First-principles data

| Crystal | Symmetry | Functional | Result |
|---|---|---|---|
| AlV₃O₉ | C2/c | r2SCAN meta-GGA | ρ 2.84 g/cm3; E_compound − E_competing phases 7 meV/atom; energy of cohesion 5.97 eV atom⁻¹ |
| Na₄Cu₂SbP | Amm2 | r2SCAN meta-GGA | ρ 3.52 g/cm3; E_compound − E_competing phases 32 meV/atom; energy of cohesion 2.67 eV atom⁻¹ |
| HfZnSi | Pnma | r2SCAN meta-GGA | ρ 9.50 g/cm3; E_compound − E_competing phases 67 meV/atom; energy of cohesion 4.67 eV atom⁻¹; total DOS at the Fermi energy 0.15 per eV per atom |
| CoNi₈Cu₆ | P3̄m1 | r2SCAN meta-GGA | ρ 9.26 g/cm3; E_compound − E_competing phases 16 meV/atom; energy of cohesion 4.34 eV atom⁻¹; total DOS at the Fermi energy 0.77 per eV per atom |